DFT results

We ran SG4 on cubic NiAlP (space group F-43m) and found that its frequency of the lowest Γ-point optical mode (negative values denote imaginary frequencies) is 267.7 cm⁻¹.